Calculated properties

Compound	Symmetry	Method	Wire-grid extinction ratio at 193 nm [dB]	Wire-grid transmittance at 193 nm [%]
Ac₂O₇Ti₂	Imma, orthorhombic	Meep, on r²SCAN with the gap of HSE06	23.7	34